CuCNSe (space group #160) by DFT (PBEsol) → average electron effective mass 0.48 m_0
MgCdZnS3 (space group #160) by mBEEF → average electron effective mass 0.24 m_0
HfSn2S5Se (space group #8) by optB88-vdW (remark: doubtful: the gap is so narrow that the bands may be inverted) → average electron effective mass 0.65 m_0
Sr2SbSnP (space group #11) by rMS-RPBEl → average electron effective mass 0.19 m_0
ZnBiAsSe (space group #160) by HSE06 hybrid DFT → average electron effective mass 0.12 m_0
BeMg3SeTe3 (space group #8) by vdW-DF3-opt1 → average electron effective mass 0.23 m_0
Ge7S3Se4 (space group #160) by DFT (PBEsol) (remark: doubtful: the gap is so narrow that the bands may be inverted) → average electron effective mass 0.11 m_0
GaAl4As4Sb (space group #44) by r2SCAN meta-GGA → average electron effective mass 0.36 m_0
Ba2Sr4ZrO8 (space group #139) by SOGGA → average electron effective mass 0.58 m_0
CaSnPbTe3 (space group #44) by DFT (PBEsol) → average electron effective mass 0.13 m_0
Sr2SbI (space group #166) by SCAN+rVV10 → average electron effective mass 0.38 m_0
Au2GeSSe2 (space group #36) by DFT (PBEsol) → average electron effective mass 0.39 m_0
Pb4SSe2Te (space group R3m) by DFT (PBEsol) → average electron effective mass 0.37 m_0
Li2BaHfO4 (space group I-42m) by MGGAC → average electron effective mass 0.61 m_0
K2Li4BiSb (space group Pmm2) by DFT (PBEsol) → average electron effective mass 0.17 m_0
Be3ZnS2Se2 (space group #160) by WC → average electron effective mass 0.38 m_0
Ca3SrO4 (space group Cmmm) by vdW-DF-cx (remark: doubtful) → average electron effective mass 0.55 m_0
K3Ag3P2 (space group R-3m) by r²SCAN+D4 → average electron effective mass 0.30 m_0
NaAg4Cl5 (space group #139) by MVS → average electron effective mass 0.34 m_0
Rb2CdZnF6 (space group #225) by DFT-LDA → average electron effective mass 0.42 m_0
Sn3Ge3S2Se2Te2 (space group #8) by HSE06 hybrid DFT (remark: doubtful: it relaxed to a cell whose proportions differ from the given one's by over 8%) → average electron effective mass 0.25 m_0
AuSbO4 (space group C2/c) by rVV10 → average electron effective mass 0.81 m_0
K3LuNb2O8 (space group #164) by r2SCAN meta-GGA → average electron effective mass 1.06 m_0
Mg2GeO4 (space group P-3m1) by r2SCAN meta-GGA → average electron effective mass 0.40 m_0
Cd2Sc2O5 (space group R3m) by r2SCAN meta-GGA → average electron effective mass 0.35 m_0
XeBr2 (space group #139) by rVV10 (remark: doubtful) → average electron effective mass 0.50 m_0
Ba2PbSrO4 (space group #65) by DFT-LDA → average electron effective mass 0.57 m_0
AuAlS2 (space group #122) by TASK → average electron effective mass 0.25 m_0
Cd2Zn5S4Se3 (space group #160) by DFT (PBEsol) → average electron effective mass 0.12 m_0
Cs2AcLaSe4 (space group #10) by r2SCAN meta-GGA (remark: doubtful) → average electron effective mass 0.56 m_0
wurtz-stannite AgCd2GaSe4 by r²SCAN+D4 → average electron effective mass 0.10 m_0
Na2YBiTe2Se2 (space group #10) by r2SCAN meta-GGA (remark: doubtful) → average electron effective mass 0.23 m_0